With HSE06 hybrid DFT, we obtain for a Pt atom occupying a Ga lattice site (Pt_Ga) in zinc-blende GaAs (lowest-energy configuration for each charge state) (remark: the spin is unsure) a relaxation volume (charge -1, Fermi level at the valence band top) of -0.6 Å³, a relaxation volume (charge -1, Fermi level at the conduction band bottom) of -19.3 Å³, a slope of the formation energy with tensile biaxial strain in the (001) plane (charge -1, Fermi level at the valence band top, minimum over orientations) of -36 meV/%, a slope of the formation energy with tensile biaxial strain in the (001) plane (charge -1, Fermi level at the valence band top, maximum over orientations) of 22 meV/%, a slope of the formation energy with tensile strain under uniaxial stress along [110] (charge -1, Fermi level at the valence band top, minimum over orientations) of -57 meV/% and a slope of the formation energy with tensile strain under uniaxial stress along [110] (charge -1, Fermi level at the valence band top, maximum over orientations) of 21 meV/%.

Calculations on the ligand transfer O* + SiF4 → O-SiF3* + F*, which hands F to a top Si atom (originally bonded to 4 O) on a-SiO2, 1.4 free OH per square nanometre (A = 1.45 nm² per surface cell) with ωB97M-V//r2SCAN+rVV10 (remark: not checked against measurements; one patch of a glass that a learned potential made; the site is in a strained three-membered ring; the surface is metastable, as it has a lower form) yield an adsorption energy before reaction (negative if bound) of -0.50 eV and a reaction energy (from the separated reactants to the product) of -1.85 eV.

With r2SCAN on HSE06 geometries, we obtain for Al on La's site next to Ge on La's site in hexagonal La2O3 (P-3m1) (charge 0, spin 1/2, about C1 symmetry, nucleus: La with 7 O at 2.34 to 2.76 Å, 3.8 Å from the atom with the most spin, mean of 2 alike) (remark: this charge is never the stable one) a net spin on the atom (in its Voronoi cell) of 0.006 electrons.

Calculations on the surface reaction HfF4* + SiCl3* → HfF3* + SiCl3F* on the Si-terminated HfSi(210) surface (axes b < c < a) with RPBE//rev-vdW-DF2 (remark: this method puts whole depositions too far uphill) yield a reaction energy (each species adsorbed separately) of 1.66 eV.

Calculations on a Ga atom (neighbours O at 1.83, 1.83 and 1.84 Å; H at 1.57 Å; nearest metal Ga at 2.96 Å; 1.57 Å from the defect) at interstitial H (charge -1; as H on metal; nearest metals Ga at 1.6 Å, Zn at 1.8 Å, Ga at 2.9 Å, Ga at 3.2 Å and In at 3.4 Å) in amorphous In-Ga-Zn oxide (In:Ga:Zn = 3:2:1) with LAK ΔSCF on r2SCAN geometries (remark: not checked against measurements; a learned potential made the glass; usually not the lowest form at this charge; without the cell's charged background, about 0.2 eV higher per unit of positive charge) yield a core-level Ga 2p binding-energy shift (relative to its element's mean in the defect-free film) of -0.20 eV.

With r2SCAN meta-GGA, we obtain for the N–N complex (N_O–N_O) in m-HfO2 (at O sites with 4 Hf neighbors (average 2.20 Å) and 4 Hf neighbors (average 2.20 Å), spin moment 0 μB in the 0 charge state and 1 μB in the -1 charge state, with the 0 charge state in a metastable structure) (remark: one charge is never the lowest (negative U); this method missed its lab check) a transition level above valence band (0/-1) of 1.76 eV and a transition level below conduction band (0/-1) of 2.83 eV.

Calculations on the aqueous conversion of [La(C6H5O2)(H2O)8]²⁺ (tricapped trigonal prismatic, singlet, ligand bound by 1 phenolic O, protonated at phenolic O) to [La(C6H5O2)(H2O)6]²⁺ (dodecahedral, singlet, ligand bound by 1 phenolic O and 1 phenolic OH, protonated at coordinated phenolic O) (balanced by liquid water; ligand, in any protonation state: catecholate) with ωB97M-V/SMD//B3LYP-D4 with no outer waters (remark: not checked against measurements) yield a standard Gibbs energy change at 25 °C of -21.5 kJ/mol.

Calculations on Co (#225) (under uniaxial tension along [111], all other stress components relaxed) with DFT (PBEsol) yield a Young's modulus (at small strain) of 413 GPa.

Calculations on a Zn atom (bonded to 4 O; 3.18 Å from the defect) at an O vacancy holding one H (charge +1; as H on metal; the missing O was bonded to 2 In and 2 Zn; nearest metals Zn at 2.0 Å, Zn at 2.0 Å, In at 2.2 Å, In at 2.9 Å and Zn at 3.2 Å) in indium zinc oxide (amorphous, 1 In per 5 Zn) with r2SCAN meta-GGA (remark: not checked against measurements; a learned potential made the glass; without the cell's charged background, about 0.2 eV higher per unit of positive charge; with the core hole its sign may differ) yield an initial-state Zn 1s binding-energy shift (relative to its element's mean in the defect-free film) of 0.05 eV and an initial-state Zn 1s binding-energy shift (relative to the same atom without the defect) of 0.07 eV.

Calculations on Al in an interstitial position (Al_i) in 2H-MoTe2 (#194) with r2SCAN+rVV10 with HSE06 band edges (remark: a lower state may be missing; a further charge may be stable) yield a lowest stable charge of -1 e.

With r2SCAN meta-GGA, we obtain for the Al–C complex (Al_Ge–C_Ge) in Ge-I (at the measured lattice, charge -1, C3v symmetry, local vibrational mode: the 4th highest of 4) a share of the mode's kinetic energy (on a Ge 2.09 Å from the defect's C, the 2nd highest in share of 3 such) of 0.03, a share of the mode's kinetic energy (on a Ge 2.09 Å from the defect's C, the 3rd highest in share of 3 such) of 0.03 and an angle of the motion from a ⟨111⟩ direction (for the defect's Al) of 0 degrees.

With PBEsol on r2SCAN geometries, we obtain for In solute in NbAl3 (#139) (Δμi ≤ 0 and vacancy E_f ≥ 0 as the only bounds on the rich limits, no limits from other compounds) (remark: the same calculation in r2SCAN missed its lab check) an equilibrium activation energy of diffusion by Al vacancies, from its most stable site (Nb-rich) of 2.44 eV and an equilibrium activation energy of diffusion by Al vacancies, from its most stable site (Al-rich) of 3.01 eV.

Calculations on vacancy-mediated migration of Sb in IrAl (#221) (occupying the Al lattice site, associated with a missing Al atom) with r2SCAN meta-GGA yield a Bader charge of Sb (in the lowest state) of 0.93 e, a magnetic moment of Sb (in the lowest state) of 0 μB, a relaxation volume (in the lowest state) of 2.0 Å³, a shortest Sb-Ir distance (in the lowest state) of 2.60 Å and a shortest Sb-Al distance (in the lowest state) of 3.05 Å.

With HSE06 hybrid DFT, we obtain for the N–Y complex (N_O–Y_Zr) in baddeleyite (ZrO2) (charge +3, spin 1/2, on the O site with 3 Zr at a mean 2.09 Å, about C1 symmetry, nucleus: O with 4 Zr at 2.13 to 2.27 Å, 2.56 Å from the atom with the most spin) an isotropic ¹⁷O hyperfine coupling a of -9.24 MHz, an axial ¹⁷O hyperfine coupling b (A∥ = a + 2b) of -3.21 MHz, a quadrupole coupling eQVzz/h of ¹⁷O of -1.06 MHz, a field-gradient asymmetry η of 0.46, a net spin on the atom (in its Voronoi cell) of 0.018 electrons and a net s spin on the atom (in its PAW sphere) of 0.001 electrons.

With r2SCAN meta-GGA, we obtain for an added helium atom in amorphous Ta4N5 (in one cell, at the most stable site, with nearby atoms N 2.44, N 2.44, N 2.47, N 2.49, N 2.51, N 2.51, Ta 2.59, Ta 2.71, Ta 2.76, Ta 3.08, Ta 3.18 Å away) (remark: a learned potential made the glass) a vibrational frequency of He in the fixed host (lowest of three modes) of 244 cm⁻¹, a vibrational frequency of He in the fixed host (middle of three modes) of 386 cm⁻¹ and a vibrational frequency of He in the fixed host (highest of three modes) of 493 cm⁻¹.

Calculations on the gas-phase oxidative addition of CH4 to Pt(CH3)2(CO)2 to form PtH(CH3)3(CO)2 with r2SCAN-D4//ωB97X-D3(BJ) (remark: the same calculation in ωB97M-V missed its lab check on activation energies) yield an activation enthalpy at 298 K (from separated reactants, singlet path) of 219.3 kJ/mol.

Calculations on the aqueous cleavage of the Si-O bond of Si-OH at a corner of the cage Si4O6, whose other corners bear H (a cluster model of SiO2) by HF (associative pathway, 3 additional explicit waters, etchant concentration 1 mol/L) with ωB97M-V/SMD//B3LYP-D4 (remark: this method missed its lab check) yield a Gibbs energy of the reactant complex relative to the separated reactants (25 °C) of 22.3 kJ/mol and a Gibbs energy of the third transition state relative to the separated reactants (Si-O breaks, 25 °C) of 37.0 kJ/mol.

With HSE06 hybrid DFT, we obtain for V_O–H complex near the a-Al2O3/a-SiO2 interface (1.2 Å from interface 2 on the amorphous Al2O3 side) (remark: one site in one model; this method missed its lab check) an isotropic Al-27 hyperfine coupling of the atom with the most spin (charge state 0) of 1243.7 MHz.

With RPBE on r2SCAN+rVV10 geometries, we obtain for an orthorhombic (Pca2_1) Hf0.5Zr0.5O2(001) ferroelectric capacitor with Mo(110) electrodes at zero bias (8 cation planes thick, ordered alloy, bcc Mo strained to fit the film, single domain, polarization counted from cubic fluorite, with Sn in place of all the outermost cations at its top interface, polarized toward the top interface) (remark: not checked against measurements; an interface reacted) a shift of the top interface's electron barrier from the stoichiometric interface's of 0.25 eV.

With r2SCAN meta-GGA, we obtain for the Mg–vacancy complex (Mg_Sc–Vac_Sc) in cubic Sc2O3 (#206) (lowest-energy configuration for each charge state) (remark: the spin is unsure; its two charges lie on unlike sites or axes; not checked against measurements) a transition level above valence band (0/-1) of 0.65 eV, a pressure coefficient of the transition level's height above the valence band (0/-1) of 2 meV/GPa and a pressure coefficient of the transition level's depth below the conduction band (0/-1) of 7 meV/GPa.

With r2SCAN meta-GGA, we obtain for the bound P–vacancy pair, with the vacancy on the Si site, in CoSi2 (#225) (P coordinated by 4 Co and 6 Si, vacancy formation energy included, P referenced to P2 gas and removed Si to elemental Si) (remark: not checked against measurements) a solution energy (without zero-point energy) of -0.95 eV and a solution energy (with zero-point energy) of -0.92 eV.

Calculations on the reaction Ru(C6H6)(chd)* → Ru(cyclo[CH2CHCHCHCHCH])(C6H6)* + H* on Ru(10-15) precovered with 5.9 O per nm² (1.69 nm² cell, chd: 1,3-cyclohexadiene) with optB88-vdW//rev-vdW-DF2 (remark: the same calculation in rev-vdW-DF2 missed its lab check on clean surfaces' barriers; the barrier may be far too high, as the path may not begin at the reactant's lowest pose; the layer rearranges into a higher form than its reference, and a lower one may exist; the search may have missed a lower arrangement of the layer; the barrier may be too low, as DFT didn't follow the whole path) yield an energy of the transition state relative to the gas-phase reactant of -2.64 eV.

Calculations on the reactant complex of the gas-phase ligand exchange Sn(N(CH3)2)4 + BH3 → SnH(N(CH3)2)3 + BH2N(CH3)2 (multiplicity = 1) with ωB97X-D3(BJ) yield a Sn-N distance (bond that the reaction breaks) of 2.11 Å, a Sn-N Mayer bond order (bond that the reaction breaks) of 0.61, a B-H distance (bond that the reaction breaks) of 1.23 Å, a B-H Mayer bond order (bond that the reaction breaks) of 0.88, a Sn-H distance (bond that the reaction forms) of 2.63 Å and a Sn-H Mayer bond order (bond that the reaction forms) of 0.08.

Calculations on a C atom occupying a Se lattice site (C_Se) in MgZn3Se4 (#215) (ordered phase of the alloy, optimal growth conditions for incorporation, chemical potentials of 0 eV (C) and -1.7 eV (Se) relative to their elemental references) with r2SCAN with HSE06 band edges (remark: not checked against measurements) yield a formation energy with Fermi level at valence band top (charge +3) of 3.82 eV, a formation energy with Fermi level at valence band top (charge +2) of 3.97 eV, a formation energy with Fermi level at valence band top (charge +1) of 4.09 eV, a formation energy with Fermi level at valence band top (charge 0) of 4.52 eV, a formation energy with Fermi level at valence band top (charge -1) of 5.21 eV and a formation energy with Fermi level at valence band top (charge -2) of 7.16 eV.

Calculations on an ordered monolayer of the aminosilane C15H33NSi (O-H* + R-SiMe2(NMe2) → O-SiMe2R* + HNMe2, R = undec-10-enyl) on hexagonal 4H-SiC(0001) with one OH per top-layer Si (3.05 molecules/nm², 1 per cell) with r2SCAN+rVV10 on rev-vdW-DF2 geometries (remark: not checked against measurements; on the hexagonally stacked one of this polytype's two terraces; the reference surface relaxed to a lower form) yield a reaction energy per molecule (from the uncoated surface and the gas, negative if favourable) of -0.92 eV.

With TASK, we obtain for Si on C's site near the interface of nitrided SiO2 on the polar faces of 4H-SiC (6.4 Å into the 4H-SiC from interface 1, the Si face, (0001), of 4H-SiC against nitrided SiO2, at a site bonded to 4 Si) (remark: one site in one model; one charge is only metastable; the same calculation in HSE06 missed its lab check) a transition level above valence band of 4H-SiC (+2/+1) of -0.31 eV.

With r2SCAN meta-GGA, we obtain for Sb-substituted anatase TiO2 (I41/amd) ([Sb] = 9.1×10²⁰ cm⁻³, 3.12% of Ti sites) (periodic neutral impurities, r2SCAN lattice of the undoped host, spin-orbit coupling neglected) (remark: not checked against measurements) a dopant scattering potential for electrons (rms matrix element times cell volume, between states 0.66 Å⁻¹ apart and 0.12 eV from the band edge) of 38 eV Å³.

Calculations on the gas-phase reaction GaMe2(CF3) → GaMe2 + CF3 with a collision-limit estimate on PBE0-D3(BJ) (remark: not checked against measurements) yield a log10 of an upper bound on the high-pressure rate constant in s⁻¹ (200 °C) of -14.8, a log10 of an upper bound on the high-pressure rate constant in s⁻¹ (300 °C) of -9.0 and a log10 of an upper bound on the high-pressure rate constant in s⁻¹ (400 °C) of -4.9.

With r2SCAN meta-GGA, we obtain for a single Ni interstitial in amorphous SiO2 containing one OH group for every six Si atoms (electron chemical potential at midgap) (remark: not checked against measurements; the glass is a bond-switching model) a most stable charge state of 1 e.

Calculations on the band of the Ge-H stretch of GeH bonded to Ge and two Si (one mode per cell) at the reacting site after the step Ge2H6(g) → Ge2H5* + H* (at the two atoms of one dimer (bare Ge and bare Ge)) on clean 2×1-reconstructed Si(001) surface (A_cell = 2.4 nm²) with rev-vdW-DF2 (remark: the product may have lower forms) yield a harmonic wavenumber of 1968 cm-1.

With transition-state theory on HSE06-D3(BJ)//r2SCAN+rVV10, we obtain for the reaction 2 N (adatoms) → N2(g) (desorption of a group V dimer) at two adatoms in neighbouring hollows (bare N and bare N) on clean GaN(0001) with N adatoms, strained by −3.0% in its plane (not counting the cost of moving one adatom there from the 2×2 pattern, 0.99 nm² cell) (remark: not checked against measurements; a spin crossing wasn't calculated; its electronic state is in doubt; the forward barrier counts from a state in which a bond has already changed) a log10 of the rate constant of crossing the barrier in s⁻¹ (from an intermediate, 700 °C) of -2.7, a log10 of the rate constant of crossing the barrier in s⁻¹ (from an intermediate, 900 °C) of 0.2 and a log10 of the rate constant of crossing the barrier in s⁻¹ (from an intermediate, 1100 °C) of 2.2.

With LAK on r2SCAN geometries, we obtain for an In atom (neighbours O at 2.05, 2.08, 2.18 and 2.24 Å; H at 2.23 Å; nearest metal In at 3.13 Å; 1.89 Å from the defect) at an O vacancy with one H 3.6 Å away (charge 0; as H on metal; the missing O was bonded to 1 In, 1 Ga and 1 Zn; the metals nearest to the vacant site are In at 1.9 Å, In at 2.0 Å, In at 2.1 Å, In at 3.3 Å and In at 3.8 Å) in amorphous 2:1:2 indium-gallium-zinc oxide (remark: not checked against measurements; a learned potential made the glass; the isotropic part lacks core polarization; this form is never the stable one in HSE06) an isotropic ¹¹⁵In hyperfine coupling of 717 MHz, a principal ¹¹⁵In hyperfine value (smallest in size) of 653 MHz, a principal ¹¹⁵In hyperfine value (middle in size) of 665 MHz and a principal ¹¹⁵In hyperfine value (largest in size) of 835 MHz.